Computed values

bare α-Al2O3(0001), surface Al atom (bonded to 3 O, and to C of the adsorbate; 0.7 Å above the adsorbate-free surface's top heavy atom) beside reacted SiMe3F (split into C2H6FSi (on Al and O) and CH3 (on Al)), coverage 0.73 per nm² by r²SCAN on r²SCAN+rVV10 geometries (remark: other products may be lower) -> ground-state Bader charge of Al 2.43 e, net Bader charge of the core-ionized aluminum atom, core-hole charge included 2.78 e
a free-standing (210) film of 3 cation layers cut from antipolar orthorhombic (Pbca) ZrO2, indexed on a 10.1 × 5.3 × 5.1 Å cell, bare by HSE06 on r²SCAN+rVV10 geometries (remark: not checked against measurements; it may have no barrier to the lower form; only metastable) -> surface energy σ (mean of both faces) 1.69 J/m^2, relative energy ΔE referenced to monoclinic P21/c bulk 1354.1 meV per cation, magnitude of the vacuum potential step across the slab 0.27 eV
amorphous oxide with a metal composition of In:Ga:Zn = 1:2:1, O atom (bonded to 1 In and 2 Ga; 3.81 Å from the defect) at interstitial H (charge +1; as a hydroxyl; nearest metals Zn at 2.4 Å, Ga at 2.4 Å, In at 2.4 Å, Ga at 2.8 Å and In at 2.8 Å) by r2SCAN meta-GGA (remark: not checked against measurements; a learned potential made the glass; without the cell's charged background, about 0.2 eV higher per unit of positive charge; with the core hole its sign may differ) -> initial-state oxygen 1s core-electron binding energy minus its mean value in the film without defects 0.38 eV, initial-state oxygen 1s core-electron binding energy minus that of the same atom without the defect 0.05 eV
RhAl [Pm-3m], isolated [110] wire in vacuum, 1.2 nm in diameter,, 36 atoms/cell, cell formula Al$_{18}$Rh$_{18}$ by r2SCAN meta-GGA (remark: this method missed its lab check on elements' work functions) -> workfunction ϕ 4.23 eV
NH$_{2}$/NH-terminated β-Si$_{3}$N$_{4}$(0001) with 6.0 NH$_{2}$ nm⁻² and 6.0 NH nm⁻², C atom (in C3H7Cl2Si; bonded to 3 H and C) of the adsorbed product of the step N-H* + Si(nPr)Cl3 → N-Si(nPr)Cl2* + HCl, θ = 0.67 nm⁻² by HSE06 ΔSCF on r²SCAN+rVV10 geometries (remark: not checked against measurements; the product may have lower forms) -> core-level C 1s binding-energy shift (relative to C bonded to 3 H and C in gaseous Si(nPr)Cl3) -1.59 eV
elementary step HCO* + * → CH* + O* on NbSi$_{2}$(10-12) with Si termination by optB88-vdW//rev-vdW-DF2 (remark: the same calculation in rev-vdW-DF2 missed its lab check) -> E$_{a}$ from the adsorbed reactant 0.27 eV
free pair of neutral nickel and gold atoms, head-on approach along the lowest potential curve found, at the stated c.m. energy by scalar-relativistic r²SCAN (remark: not checked against measurements) -> closest-approach distance at 1000 eV 0.657 Å, closest-approach distance at 3000 eV 0.4829 Å
a-SiO$_{2}$ (4.1 OH/nm²), band of the bend of OH bonded to Si (mixed with the rock of CH3 bonded to N; the higher in wavenumber of 2 such; 2 modes per cell) at the reacting site before the step O-H* + O-Hf(C5H5)(NMe2)2* → (O)2Hf(C5H5)(NMe2)* + HNMe2 (earlier: HfCp(NMe2)3 binds at O-H and loses NMe2 as HNMe2), cell covering 1.5 square nanometres by r²SCAN+rVV10 (remark: not checked against measurements; one small patch, and a learned potential made the glass) -> IR intensity per cell with the field normal to the surface 28 km/mol
interstitial hydrogen in the subsurface region of stepped Mo(321), 8 H* per cell, areal density 14.4 nm⁻², weakest-binding one moved to its minimum-energy site 2.15–4.3 Å under the surface, other H* staying adsorbed by rev-vdW-DF2 (remark: this method missed its lab check on pure metals) -> relative energy (on-surface hydrogen taken as zero) 1.06 eV
amorphous Ga-Zn oxide (Ga:Zn = 1:2), O atom (bonded to 1 Ga and 3 Zn at 1.85 to 2.26 Å), defect-free, quenched sample 2 by r2SCAN meta-GGA (remark: such values missed their lab check; a learned potential made the glass) -> NQCC C_Q for ¹⁷O 2.23 MHz, η$_{Q}$ 0.78
Er-substituted AlN in the layered hexagonal phase, kept flat, with Er at 41.7% cation-site occupancy, no applied stress, one SQS realization with cell contents Al$_{28}$Er$_{20}$N$_{48}$ by r²SCAN+rVV10 -> average Bader charge of Al 2.48 e, average Bader charge of Er 1.90 e, average Bader charge of N -2.24 e
the gas-phase ion-pair formation e⁻ + CH3CHFCH3 → CH3CFCH3⁺ + H⁻ + e⁻, parent molecule: 2-fluoropropane by PBE0-D3(BJ)//ωB97X-D3(BJ) (remark: not checked against measurements) -> reaction threshold energy from thermochemistry at 0 K 10.45 eV
gas-phase ligand-exchange reaction MoO$_{2}$I$_{2}$ + AlH(CH$_{3}$)$_{2}$ → MoH(O)$_{2}$I + Al(CH$_{3}$)$_{2}$I by ωB97X-D3(BJ) -> Mo-H distance (new bond, first product) 1.70 Å, first-product Mayer bond order for the newly created Mo–H bond 0.93, q$_{Hirshfeld}$(Mo) in product 1 0.79 e, length of the newly formed Al–I bond in the second product 2.47 Å, second-product Mayer bond order for the newly created Al–I bond 1.13, q$_{Hirshfeld}$(Al) in product 2 0.53 e
bilayer SnSe$_{2}$ (antiparallel, AbC AcB stacking), sites labeled bottom to top, uppercase for anions and lowercase for cations by HSE06 on r²SCAN+rVV10 geometries (remark: not checked against measurements) -> theoretical band-gap energy 1.32 eV
polar o-HfO$_{2}$ with 6.25% of the cations replaced by In and 1.56% of the O sites left vacant as compensation, no applied stress, one SQS realization with cell contents Hf$_{30}$In$_{2}$O$_{63}$ by HSE06 hybrid DFT (remark: not checked against measurements) -> a-axis lattice constant 5.246 Å, unit-cell parameter b 5.043 Å, c-axis lattice parameter 5.079 Å
gas-phase unimolecular decomposition of the SiClBr$_{3}$ cation to SiClBr$_{2}$ + Br⁺ by ωB97M-V//ωB97X-D3(BJ) (remark: not checked against measurements) -> energy of dissociation at 0 K 5.14 eV